According to r2SCAN + spin-orbit coupling, BaV$_2$F$_8$ (C2/m, monoclinic) has an orbital moments (spins along [0.47 0 1], V) of -0.035 μB. At the r2SCAN level, the 197Au Mössbauer parameters of LaPdAuSi$_2$ (I$\bar{4}$m2, tetragonal) shows a quadrupole splitting (Au) of -0.43 mm/s, a field gradient Vzz (Au) of -4.07 ×10²¹ V/m² and a field gradient's asymmetry (Au) of 0.00. According to r2SCAN + spin-orbit coupling, Mn$_5$Ir (Cmmm, orthorhombic) has an orbital moments (spins along b, Ir) of -0.018 μB. According to PBEsol, Fe$_7$Pt (Im$\bar{3}$m, cubic) has a plasma energy (carriers by spin, majority) of 4.5 eV, a states at Fermi level (carriers by spin, majority) of 0.26 per eV per atom, an electron phonon coupling lambda (carriers by spin, majority) of 0.093, a transport electron phonon coupling (carriers by spin, majority) of 0.10, a plasma energy (carriers by spin, minority) of 3.0 eV and a states at Fermi level (carriers by spin, minority) of 0.38 per eV per atom. At the r2SCAN level, Ni$_5$IrGa$_6$ (C2/m, monoclinic) shows a field gradient Vzz (Ir) of 1.09 ×10²¹ V/m², a field gradient's asymmetry (Ir) of 0.34, a quadrupole coupling size (Ir) of 21.5 MHz and a highest NQR line (Ir) of 10.9 MHz. According to r2SCAN with HSE06 band edges, a native tungsten interstitial ($\mathrm{W_{i}}$) in Lu$_2$WO$_6$ (P2$_1$2$_1$2$_1$, orthorhombic) (remark: further charges may be stable; From another starting structure this defect rearranged the whole cell, so a lower form exists, its energies are upper limits, and its levels may be wrong) has a transition level above valence band (+1/0) of 4.09 eV and a transition level below conduction band (+1/0) of 0.88 eV. According to r2SCAN+rVV10 shifted to the HSE06 gap, Tl$_3$La$_2$NpSe$_6$ (C2/m, monoclinic) has a direct absorption at 589 nm of 0.00 per μm and an efficiency of an ideal solar cell 0.5 μm thick by direct absorption of 19.4 %. According to r2SCAN, GaIrO4 (I41md) has a sizes of spin moments (with spin-orbit coupling, Ir) of 0.38 μB. According to HSE06, K$_3$Cu$_2$CoF$_9$ (P4/mmm, tetragonal) has a calculated least direct gap of 2.66 eV. According to GW (G0W0@r2SCAN), skutterudite iridium triarsenide has a calculated band gap of 0.65 eV. According to HSE06, Sb on Si's site in Ru2Si3 (Pbcn) (site 8d at 0.13 0.4 0.4) (remark: further charges may be stable) has a transition level above valence band (+1/0) of 0.95 eV and a transition level below conduction band (+1/0) of 0.13 eV. According to r2SCAN, VRhPd (Cmcm) has a Curie Weiss temperature of 62 K. According to r2SCAN+rVV10, Cs2NbAt2Br4 (I4/mmm) has a volume of 38.2 Å³/atom. At the r2SCAN+U level, inverse spinel copper(II) ferrite (Imma, orthorhombic) shows a magnetisation of 0.16 T. In the lab, CuFe2O4 (tetragonal spinel, I41/amd) shows a saturation magnetisation of 0.17 T. According to r2SCAN with HSE06 band edges, interstitial In in BaIn2O4 (P21/m) (in the growth that favours it most) (remark: further charges may be stable) has a formation energy with Fermi level at valence band top (charge +2) of -2.64 eV and a formation energy with Fermi level at valence band top (charge +1) of -0.67 eV. At the r2SCAN+rVV10 with HSE06 band edges level, a tungsten-on-sulfur antisite ($\mathrm{W_{S}}$) in 3R-tungsten disulphide (on the 3a site, fractional coordinates 0, 0, 0.42) shows a transition level above valence band (+1/0) of 0.48 eV. At the HSE06 with a spin-orbit shift level, the HfS$_3$/BiITe vdW heterojunction shows a calculated lower sheet's gap of 0.974 eV and a calculated upper sheet's gap of 1.937 eV. According to r2SCAN + spin-orbit coupling, CoNiRhIr (R3m, rhombohedral) has an orbital moments (spins along a, Rh) of 0.035 μB and an orbital moments (spins along a, Ir) of 0.040 μB. At the r2SCAN level, Ba$_{12}$Pd$_6$Sn (Im$\bar{3}$, cubic) shows a net magnetic moment of 0.00 μB/atom. According to r2SCAN + spin-orbit coupling, FePd$_2$Te$_2$ (Ibam, orthorhombic) has a magnetic anisotropy constant of 0.27 MJ/m³, a magnetic anisotropy energy of 0.19 meV per magnetic atom and a magnetic anisotropy field of 2.2 T. According to r2SCAN, Au4Zn4Sn (I4/m) has a field gradient Vzz (Au) of 5.06 ×10²¹ V/m², a field gradient's asymmetry (Au) of 0.72, a quadrupole coupling size (Au) of 66.9 MHz and a highest NQR line (Au) of 36.2 MHz. At the r2SCAN+rVV10 level, the Y$_6$WO$_{12}$(10$\bar{1}$1)/SiO$_2$(101) [I$\bar{4}$2d] interface shows a work of separation of 1.76 J/m² and an interface dipole of -2.32 eV. According to r2SCAN+rVV10, Ba$_3$Bi$_2$F (Cmcm, orthorhombic) has a universal anisotropy index of 0.36. At the r2SCAN level, melt-quenched amorphous copper-nickel-tantalum-zirconium (61 at.% Cu, 18 at.% Ni, 13 at.% Ta and 8 at.% Zr) (remark: a learned potential made the glass; the density missed its lab check) shows a Young's modulus of 99.803 GPa, a mean coordination by solid-angle shells of 12.156 and a mean bond length by solid-angle shells of 2.641 Å. At the r2SCAN + spin-orbit coupling level, CrRh (Cmmm, orthorhombic) shows an orbital moments (spins along b, Cr) of 0.002 μB and an orbital moments (spins along a, Cr) of 0.001 μB. According to r2SCAN, Ga5P3Te2S (Pmm2) has a rms displacement along one axis at 0 K (Ga) of 0.043 Å, a rms displacement along one axis at 0 K (P) of 0.047 Å, a rms displacement along one axis at 0 K (Te) of 0.039 Å and a rms displacement along one axis at 0 K (S) of 0.058 Å. According to r2SCAN+U, GeVO4 (I-4) (at 600 K) has a lattice thermal conductivity within one 100 nm grain (a) of 2.3 W/(m K), a lattice thermal conductivity within one 100 nm grain (b) of 2.3 W/(m K) and a lattice thermal conductivity within one 100 nm grain (c) of 1.7 W/(m K). At the r2SCAN level, the 193Ir Mössbauer spectrum of Sr2IrAuN (P4/mmm) shows a quadrupole splitting (Ir) of -8.81 mm/s, a field gradient Vzz (Ir) of -57.1 ×10²¹ V/m² and a field gradient's asymmetry (Ir) of 0.00. According to r2SCAN + spin-orbit coupling, CrMn$_2$FeN (P4/mmm, tetragonal) has an orbital moments (spins along c, Cr) of -0.020 μB, an orbital moments (spins along c, Mn) of 0.006 μB, an orbital moments (spins along c, Fe) of 0.043 μB, an orbital moments (spins along a, Cr) of -0.018 μB and an orbital moments (spins along a, Mn) of 0.010 μB. According to r2SCAN + spin-orbit coupling, RuPt8 (I4/mmm) has an orbital moments (spins along c, Ru) of 0.082 μB and an orbital moments (spins along [110], Ru) of 0.065 μB. At the r2SCAN with HSE06 band edges level, Cr on Ge's site in CaGe4O9 (C2) (site 4c at 0.22 0.29 0.32, in the growth that favours it most) shows a formation energy with Fermi level in mid gap of 1.12 eV. According to r2SCAN, Sc$_2$TiIr$_5$B$_2$ (P4/mbm, tetragonal) has a field gradient Vzz (B) of -0.25 ×10²¹ V/m², a field gradient's asymmetry (B) of 0.18, a quadrupole coupling size (B) of 0.247 MHz and a highest NQR line (B) of 0.124 MHz.